{"formula": "PH3 on an initially clean (100) surface of TiN", "case": "coverage 0.86 per nm², intact", "xc": "r2SCAN+rVV10", "remark": "the program warned about an electronic state", "energy cost of deforming the surface to its adsorbed geometry [eV]": 0.06, "distortion energy of the adsorbate, E_dist,ads [eV]": 0.02, "ΔE_int of the deformed adsorbate and slab [eV]": -0.76, "nonlocal dispersion component of E_ads [eV]": -0.20, "change in zero-point vibrational energy on adsorption [eV]": 0.06, "maximum adsorbate vibrational wavenumber (harmonic approximation) [cm-1]": 2397}
{"formula": "substrate-free MoS2 monolayer with sulfur vacancies on 1/16 of its top-face S sites and adsorbed N2", "case": "coverage 0.72 per nm², intact", "xc": "r2SCAN+rVV10", "energy cost of deforming the surface to its adsorbed geometry [eV]": 0.00, "distortion energy of the adsorbate, E_dist,ads [eV]": 0.00, "ΔE_int of the deformed adsorbate and slab [eV]": -0.14, "nonlocal dispersion component of E_ads [eV]": -0.10, "change in zero-point vibrational energy on adsorption [eV]": 0.01, "maximum adsorbate vibrational wavenumber (harmonic approximation) [cm-1]": 2418}
{"formula": "H2S on amorphous SiO2 bearing 2.1 nm⁻² –OSi(CH3)3 and 2.1 nm⁻² OH", "case": "coverage 0.69 per nm², intact", "xc": "r2SCAN+rVV10", "remark": "one small patch, and a learned potential made the glass; the surface is metastable, as it has a lower form", "energy cost of deforming the surface to its adsorbed geometry [eV]": 0.02, "distortion energy of the adsorbate, E_dist,ads [eV]": 0.00, "ΔE_int of the deformed adsorbate and slab [eV]": -0.36, "nonlocal dispersion component of E_ads [eV]": -0.15, "change in zero-point vibrational energy on adsorption [eV]": 0.04, "maximum adsorbate vibrational wavenumber (harmonic approximation) [cm-1]": 2700}
{"formula": "TiCl4/α-Al2O3(1-102) adsorption system, bare surface", "case": "coverage 0.82 per nm², intact", "xc": "r2SCAN+rVV10", "energy cost of deforming the surface to its adsorbed geometry [eV]": 2.20, "distortion energy of the adsorbate, E_dist,ads [eV]": 3.15, "ΔE_int of the deformed adsorbate and slab [eV]": -8.36, "nonlocal dispersion component of E_ads [eV]": -0.58, "change in zero-point vibrational energy on adsorption [eV]": 0.05, "maximum adsorbate vibrational wavenumber (harmonic approximation) [cm-1]": 558}
{"formula": "CoCp(CO)2 adsorbed on bare RuAl(110)", "case": "coverage 1.00 per nm², intact", "xc": "r2SCAN+rVV10", "energy cost of deforming the surface to its adsorbed geometry [eV]": 0.30, "distortion energy of the adsorbate, E_dist,ads [eV]": 3.47, "ΔE_int of the deformed adsorbate and slab [eV]": -7.66, "nonlocal dispersion component of E_ads [eV]": -0.78}
{"formula": "N2O on Si(110) whose top Si atoms each carry one H", "case": "coverage 0.80 per nm², intact", "xc": "r2SCAN+rVV10", "remark": "at best metastable, as a reacted form is lower in r2SCAN+rVV10", "energy cost of deforming the surface to its adsorbed geometry [eV]": 0.00, "distortion energy of the adsorbate, E_dist,ads [eV]": 0.00, "ΔE_int of the deformed adsorbate and slab [eV]": -0.15, "nonlocal dispersion component of E_ads [eV]": -0.09, "change in zero-point vibrational energy on adsorption [eV]": 0.01, "maximum adsorbate vibrational wavenumber (harmonic approximation) [cm-1]": 2336}
{"formula": "N2H4 on the bare (001) surface of TiSi2 in the C54 structure", "case": "coverage 0.64 per nm², intact", "xc": "r2SCAN+rVV10", "remark": "the thin slab distorts; the surface is metastable, as it has a lower form", "energy cost of deforming the surface to its adsorbed geometry [eV]": 0.06, "distortion energy of the adsorbate, E_dist,ads [eV]": 0.12, "ΔE_int of the deformed adsorbate and slab [eV]": -1.67, "nonlocal dispersion component of E_ads [eV]": -0.20, "change in zero-point vibrational energy on adsorption [eV]": 0.06, "maximum adsorbate vibrational wavenumber (harmonic approximation) [cm-1]": 3502}
{"formula": "hexafluoroacetylacetone (enol) adsorbed on bare monoclinic HfO2(-111)", "case": "coverage 0.76 per nm², intact", "xc": "r2SCAN+rVV10", "remark": "at best metastable, as a reacted form is lower in r2SCAN+rVV10", "energy cost of deforming the surface to its adsorbed geometry [eV]": 1.76, "distortion energy of the adsorbate, E_dist,ads [eV]": 3.13, "ΔE_int of the deformed adsorbate and slab [eV]": -7.45, "nonlocal dispersion component of E_ads [eV]": -0.71}